Computed values

| crystal | symmetry | system | theory | result | measured |
|---|---|---|---|---|---|
| Cu1 Pd2 Sc1 | P4/mmm | - | DFT (LDA) | softest optical mode frequency at q = 0 (negative if unstable) 148.6 cm^-1 | - |
| hcp Hf | P63/mmc | - | DFT-r2SCAN | softest optical mode frequency at q = 0 (negative if unstable) 87.72 cm^-1; basal-plane ρ_e-ph at 300 K 27.74 uOhm cm; c-axis ρ_e-ph at 300 K 26.08 uOhm cm; λ_e-ph 0.382; average distance an electron travels between collisions at 300 K 5.534 nm | resistivity 32 μΩ cm (hexagonal, single crystal, in the basal plane, 273 K), resistivity 32.7 μΩ cm (hexagonal, single crystal, along c, 273 K), electron–phonon coupling constant 0.34 (by McMillan's formula) |
| Cu3 Nb1 Se3 Te1 | R3m | - | DFT-r2SCAN | softest optical mode frequency at q = 0 (negative if unstable) 72.49 cm^-1; average lattice thermal conductivity at 300 K 4.745 W/m-K; phonon thermal conductivity perpendicular to the c-axis at 300 K 4.610 W/m-K; lattice thermal conductivity in the c direction at 300 K 5.014 W/m-K; average κ_L at 300 K (isotopically pure) 4.822 W/m-K | - |
| Ti3 Y1 | Cmcm | - | PET-OMat-S (machine-learned potential) | softest optical mode frequency at q = 0 (negative if unstable) 80.20 cm^-1 | - |
| N1 P1 S1 | P3_2 | - | r2SCAN+D4 | softest optical mode frequency at q = 0 (negative if unstable) 88.17 cm^-1; average electronic part of the relative permittivity 5.604; long-wavelength index of refraction (isotropic average) 2.367; signed birefringence (n_ε − n_ω) 0.026 | - |
| Al2 Ti1 V1 | I4/mmm | - | DFT-HSE06 | softest optical mode frequency at q = 0 (negative if unstable) 107.3 cm^-1 | - |
| Ge2 Mo2 Ta1 Ti1 | P4mm | - | DFT-r2SCAN | softest optical mode frequency at q = 0 (negative if unstable) 93.15 cm^-1 | - |
| Mg1 Nb1 Zn2 | Fm-3m | - | DFT-HSE06 | softest optical mode frequency at q = 0 (negative if unstable) 147.7 cm^-1 | - |
| Bi4 La3 Y1 | Cmmm | sheared by +2.25% between the [100] and [001] axes | DFT-PBEsol | softest optical mode frequency at q = 0 (negative if unstable) 45.48 cm^-1 | - |
| Ag1 Cu1 In1 Zn1 | F-43m | - | HSE12 | softest optical mode frequency at q = 0 (negative if unstable) 96.37 cm^-1 | - |
| Al4Ga | I4/m | - | DFT-r2SCAN | softest optical mode frequency at q = 0 (negative if unstable) 149.1 cm^-1 | - |
| Al6 Sc2 Y1 | P6/mmm | - | MACE-MPA-0 (machine-learned potential) | softest optical mode frequency at q = 0 (negative if unstable) 144.9 cm^-1 | - |
| As4 Be1 Mg1 Sn2 | I-4 | - | PET-OMat-S+D3(BJ) (machine-learned potential) | softest optical mode frequency at q = 0 (negative if unstable) 61.77 cm^-1; average lattice thermal conductivity at 300 K 11.84 W/m-K; phonon thermal conductivity perpendicular to the c-axis at 300 K 12.33 W/m-K; lattice thermal conductivity in the c direction at 300 K 10.85 W/m-K; average κ_L at 300 K (isotopically pure) 12.14 W/m-K | - |
| Ta1 Zn5 | P-62m | - | PET-MAD-S 1.6 (machine-learned potential) | softest optical mode frequency at q = 0 (negative if unstable) 98.01 cm^-1 | - |
| Ge3C | P3m1 | - | DFT (LDA) | softest optical mode frequency at q = 0 (negative if unstable) 63.35 cm^-1 | - |
| Ga4 S1 Se3 | P6_3mc | +1.2% biaxial strain parallel to (0001) | SevenNet-0+D3(BJ) (machine-learned potential) | softest optical mode frequency at q = 0 (negative if unstable) 11.25 cm^-1 | - |
| Si2CGe | Fmm2 | -2.4% uniaxial strain along [001] | DFT-HSE06 | softest optical mode frequency at q = 0 (negative if unstable) 159.4 cm^-1 | - |
| Li5PTe | P4/mmm | - | MACE-MPA-0 (machine-learned potential) | softest optical mode frequency at q = 0 (negative if unstable) 67.21 cm^-1 | - |
| CdSn2I6 | C2/m | -0.5% uniaxial strain along [100] | rVV10 | softest optical mode frequency at q = 0 (negative if unstable) 18.63 cm^-1 | - |
| dehydroxylated pyrophyllite (Al2Si4O11) | P-1 | uniaxial strain ε = -0.75% along [010] | r2SCAN+D3(BJ) | softest optical mode frequency at q = 0 (negative if unstable) 72.52 cm^-1 | - |
| Ga2AlP2As | Cm | - | DFT-r2SCAN | softest optical mode frequency at q = 0 (negative if unstable) 70.09 cm^-1; average electronic part of the relative permittivity 9.163; long-wavelength index of refraction (isotropic average) 3.027 | - |
| Br1 Cl2 In1 | P1 | - | PET-OMAD-S+D3(BJ) (machine-learned potential) | softest optical mode frequency at q = 0 (negative if unstable) 59.27 cm^-1 | - |
| Ba2SrCdS4 | Cmmm | - | DFT-r2SCAN | softest optical mode frequency at q = 0 (negative if unstable) -56.84 cm^-1; average electronic part of the relative permittivity 5.097; long-wavelength index of refraction (isotropic average) 2.258 | - |
| 2H-tungsten disulfide | - | sheared by +6.75% between the [0001] and [1-100] axes | r2SCAN+D3(BJ) | softest optical mode frequency at q = 0 (negative if unstable) 17.22 cm^-1 | - |